FePt<sub>3</sub> [Pmmn] / DFT-r2SCAN / maximum ρλ over the transport axes: 13.5 ×10⁻¹⁶ Ω m² / transport spin polarization P<sub>t</sub>: 53 %